DFT results

With r²SCAN, we obtain for PmYbS3 in Cmcm a net magnetic moment excluding Pm 4f moments of 0.00 μB per formula unit. Calculations on Tl4CePm3S8 in R-3m with r²SCAN+rVV10 yield a net magnetic moment excluding Pm 4f moments of 1 μB per formula unit and a magnetic polarization J without the 4f moments of promethium of 0.027 T.